| crystal | case | functional | remark | combined adsorption energy of the two reactant molecules before reaction (negative = exothermic) [eV] |
|---|---|---|---|---|
| trimethylsilyl-passivated SiO2 (101) surface (α-cristobalite model) with 2.4 ≡Si-O-SiMe3 and 2.4 OH per nm² | etch step (*O)Si(CH3)3 + HF(g) + NH3(g) → *OH + NH3(g) + SiF(CH3)3(g) (HF breaking the last Si-O back bond, with NH3 as the proton's relay), periodic surface cell, 1.63 nm² in area | r2SCAN+rVV10 | not checked against measurements; a proton is already shared or passed in the adsorbed state | -1.56 |